DFT results

interstitial C near the a-HfO₂/a-InGaZn₄O₇ interface, 1.1 Å into the amorphous InGaZn4O7 from interface 2, bonded to 3 O at charge +4, bonded to 1 In + 2 O at charge 0 by DFT-HSE06 (remark: one site in one model; a metastable level; the glass itself may hold the carrier; its depth differs with its charge; this method missed its lab check; includes rebonding) → vertical CTL (+2 → +3) referenced to the VBM of a-InGaZn₄O₇ 0.20 eV, structural relaxation energy after vertical charging, q = +2 to q = +3 1.88 eV, ΔQ between the relaxed geometries of charge states +3 and +2 11.3 amu^½ Å